First-principles data

hybrid DFT (HSE06) run on CaSrMgMoO6 [No. 216] finished: calculated energy band gap = 3.47 eV
PET-OMAD-S (machine-learned potential) run on MgZnSe2 [I-42d] finished: lowest Γ-point phonon frequency excluding acoustic modes (imaginary reported as negative) = 67.33 cm^-1, Tr(κ_L)/3 at 300 K = 10.22 W/(m·K), lattice contribution to the thermal conductivity normal to the c axis at 300 K = 10.31 W/(m·K), lattice thermal conductivity parallel to c (300 K) = 10.05 W/(m·K), average lattice thermal conductivity of the isotopically pure crystal at 300 K = 10.57 W/(m·K)
SG4 run on MgSc2In [No. 123] finished: bulk modulus = 63 GPa
SCAN+rVV10 run on ordered Zn0.25Hg0.75S [No. 215] finished: calculated energy band gap = 0.28 eV